## YbCr<sub>2</sub>Si<sub>2</sub> (I4/mmm, no. 139)
OFR2 results
remark: 4f moments left out
net magnetization: 0.04 μ_B/atom

## SrGaSi (P-6m2), Al substituting for Ga, 1 in 8
HSE06 results
substitution energy E<sub>sub</sub>: 0.20 eV

## Pb3SSeTe (C2/m), (100) surface, 19.5 Å film
LDA results
EA: 4.13 eV

## RuN2 (Pnnm)
BLYP results
density of electronic states g(E) within roughly 0.4 eV on either side of the Fermi level: 0.518 states/eV per atom

## TlCuBiCl<sub>6</sub> (C2, no. 5)
EV93 results
max. atomic spin moment m<sub>s</sub>: 0.535 μ_B

## TlMo<sub>2</sub>O<sub>2</sub>Cl<sub>7</sub> (P-1, no. 2)
CAM-B3LYP results
remark: doubtful
calculated width of the largest electronic gap close to E<sub>F</sub>: 5.637 eV

## NaMn3O6 (C2/m), (010) surface, 12.6 Å film
SOGGA results
remark: doubtful: it includes the strain energy of another functional's geometry
surface formation energy: 1.26 J/m2

## Cs<sub>2</sub>TlMnCl<sub>6</sub>, slab model of the (110) surface, approximately 8 Å thick, indexed in the ordered unit cell, with F on the outermost Cl sites
HSE06 results
VBM depth below vacuum: 6.25 eV